Within LAK on r2SCAN geometries, a Zn atom (neighbours O at 1.87, 1.87 and 2.08 Å; nearest metal Zn at 2.92 Å; 2.12 Å from the defect) at an O vacancy (charge +1; the missing O was bonded to 1 Ga and 2 Zn; nearest metals Ga at 1.8 Å, Zn at 2.1 Å, Zn at 2.1 Å, Zn at 3.2 Å and Zn at 3.5 Å) in amorphous InGaZnO₄ generated with a cooling rate of 3 K/ps (remark: not checked against measurements; a learned potential made the glass; the isotropic part lacks core polarization; this form is never the stable one in HSE06) is found to have a ⁶⁷Zn Fermi contact coupling constant of -13.7 MHz, a principal ⁶⁷Zn hyperfine coupling constant of smallest magnitude of -8.8 MHz, a ⁶⁷Zn hyperfine tensor eigenvalue of second-largest magnitude of -12.7 MHz and a largest-magnitude principal component of the zinc-67 hyperfine interaction of -19.7 MHz.